Simulation summary

A Sn atom (in C6H18N3Sn; bonded to 3 N, and to Ta of the surface) of reacted Sn(NMe2)4 (split into C6H18N3Sn (on Ta) and C2H6N (on Ta)) on distorted cubic TaN(100) without adsorbates (at a coverage of 0.65/nm²) was studied in PBEsol ΔSCF on r2SCAN+rVV10 geometries (remark: its lab check passed, but had no case like this; the thin slab distorts; the surface is metastable, as it has a lower form; the slab is probably too thin, so it may be 0.4 eV off; its calibration, in a metal, may not carry over; other products may be lower), where its E_B(Sn 3d5/2) (E_F = 0, calibrated to one experimental line) equals 486.30 eV.
Within PBEsol ΔSCF on r2SCAN+rVV10 geometries, a Sn atom (bonded to 4 N) of intact adsorbed Sn(NMe2)4 on bare Ge(100), with buckled dimers (p(2×2)) (coverage 0.78 per nm²) (remark: its lab check passed, but had no case like this; its calibration, in a metal, may not carry over; at best metastable, as a reacted form is lower; less sure, as electrons probably drifted into a level that the hole pulls down) is found to have a BE(Sn 3d5/2) relative to E_vac of the surface prior to adsorption (single-line experimental calibration) of 490.72 eV.
A Sn atom (in C6H18N3Sn; bonded to 3 N, and to 3 Cu of the surface) of reacted Sn(NMe2)4 (split into C6H18N3Sn (on Cu) and C2H6N (on Cu)) on bare Cu(111) (coverage 0.67 per nm²) was studied in r2SCAN ΔSCF on r2SCAN+rVV10 geometries (remark: its lab check passed, but had no case like this; its calibration, in a metal, may not carry over; other products may be lower), where its E_B(Sn 3d5/2) (E_F = 0, calibrated to one experimental line) equals 485.43 eV.
A Sn atom (bonded to 2 N, and to 2 Si of the surface) of intact adsorbed Sn(NMe2)4 on bare C54-TiSi2(001) (coverage 0.64 per nm²) was studied in RPBE ΔSCF on r2SCAN+rVV10 geometries (remark: its lab check passed, but had no case like this; the thin slab distorts; the surface is metastable, as it has a lower form; partly dissociated, with a bond stretched by over 18%; its calibration, in a metal, may not carry over; at best metastable, as a reacted form is lower), where its E_B(Sn 3d5/2) (E_F = 0, calibrated to one experimental line) equals 485.69 eV.
Within r2SCAN ΔSCF on r2SCAN+rVV10 geometries, a Sn atom (in C8H21N2Sn; bonded to 2 N and C, and to 2 O of the surface) of the adsorbed product of the step O-H* + Sn(tBu)(NMe2)3 → O-Sn(tBu)(NMe2)2* + HNMe2 on ZnO(0001) (wurtzite, hydroxylated, 5.6 bridging OH/nm²) (at a coverage of 0.92/nm²) (remark: its lab check passed, but had no case like this; the slab has an unscreened polarization field; the slab's own field lowers the top's lines by roughly 0.2 eV against the substrate's; its calibration, in a metal, may not carry over; the product may have lower forms) is found to have a BE(Sn 3d5/2) relative to E_vac of the surface prior to adsorption (single-line experimental calibration) of 489.22 eV.
Within HSE06 ΔSCF on r2SCAN+rVV10 geometries, a Sn atom (bonded to 4 Cl, and to O of the surface) of intact adsorbed SnCl4 on TMS-functionalized α-cristobalite SiO₂(101) with 2.4 O-TMS and 2.4 OH per nm² (at a coverage of 0.61/nm²) (remark: its lab check passed, but had no case like this; one of several forms of this termination; its calibration, in a metal, may not carry over; less sure, as electrons probably drifted into a level that the hole pulls down) is found to have a BE(Sn 3d5/2) relative to E_vac of the surface prior to adsorption (single-line experimental calibration) of 493.33 eV.